DFT (PBE) predicts that Hg₂SSe [P3m1, #156] has a minimum optical phonon frequency ω_min at the Γ point (imaginary modes negative) of 21.61 cm⁻¹.
DFT (PBEsol) gives B4AsSb3 [Amm2] a minimum optical phonon frequency ω_min at the Γ point (imaginary modes negative) of 93.86 cm⁻¹.
r2SCAN+rVV10 gives MoSeTe [P-6m2] (+3% shear strain between [11-20] and [0001]) a minimum optical phonon frequency ω_min at the Γ point (imaginary modes negative) of 22.17 cm⁻¹.
SevenNet-0 (machine-learned potential) gives Zn₄InAlO₇ [P6₃/mmc, #194] a minimum optical phonon frequency ω_min at the Γ point (imaginary modes negative) of 25.69 cm⁻¹.
PBE+D3(BJ) predicts that Li₂Ga₂Se₃Te [P3m1, #156] has a minimum optical phonon frequency ω_min at the Γ point (imaginary modes negative) of -34.95 cm⁻¹.
DFT (PBEsol) predicts that HfSnO4 [Pmmn] has a minimum optical phonon frequency ω_min at the Γ point (imaginary modes negative) of -68.91 cm⁻¹, a mean high-frequency relative permittivity of 5.228 and a n∞ (orientational average) of 2.287.
SevenNet-0 (machine-learned potential) gives PbGeO₄ [Cmmm, #65] a minimum optical phonon frequency ω_min at the Γ point (imaginary modes negative) of 107.8 cm⁻¹.
DFT (PBEsol) gives ZrSiO₄ [Cmmm, #65] a minimum optical phonon frequency ω_min at the Γ point (imaginary modes negative) of 133.7 cm⁻¹.
SevenNet-0 (machine-learned potential) predicts that In₂Os₂O₇ [Fd3̄m, #227] has a minimum optical phonon frequency ω_min at the Γ point (imaginary modes negative) of 61.25 cm⁻¹.
PET-OMAD-S (machine-learned potential) gives Al₇As₆Sb [I4̄m2, #119] a minimum optical phonon frequency ω_min at the Γ point (imaginary modes negative) of 49.06 cm⁻¹.
DFT (PBEsol) gives B2 CsBr (biaxially strained by +2.4% in the (110) plane, cell otherwise fixed) a minimum optical phonon frequency ω_min at the Γ point (imaginary modes negative) of 54.16 cm⁻¹ and a mean high-frequency relative permittivity of 3.082. Measurements on unstrained CsBr (Pm-3m) find an electronic permittivity of 2.78 (square of refractive index).
DFT (PBE) gives Ca4PBiO [I4mm] (+1% biaxial strain in the (100) plane, other dimensions held) a minimum optical phonon frequency ω_min at the Γ point (imaginary modes negative) of 74.88 cm⁻¹.
PBE+D3(BJ)-ATM predicts that ScInN₂ [P4/mmm, #123] (+2% uniaxial deformation along [001]) has a minimum optical phonon frequency ω_min at the Γ point (imaginary modes negative) of 149.8 cm⁻¹.
DFT (PBE) gives Ca₂AlTaO₆ [P4/mmm, #123] a minimum optical phonon frequency ω_min at the Γ point (imaginary modes negative) of -72.71 cm⁻¹, a mean high-frequency relative permittivity of 4.536, a n∞ (orientational average) of 2.130 and an optical birefringence (extraordinary minus ordinary) of -0.026.
DFT (PBEsol) predicts that NaO [P4₂/mmc, #131] has a minimum optical phonon frequency ω_min at the Γ point (imaginary modes negative) of -792.1 cm⁻¹.
r2SCAN+D3(BJ) gives InAlSb₂ [P4̄m2, #115] (at p = 8 GPa) a minimum optical phonon frequency ω_min at the Γ point (imaginary modes negative) of 30.96 cm⁻¹.